First-principles data

Ca6S2Se3 (space group C2/m, #12) / SCAN0 (remark: doubtful: it includes the strain energy of another functional's geometry) / excess enthalpy over a mechanical mixture of C2/m Ca6S5 and C2/m Ca6Se5: 6.777 meV per atom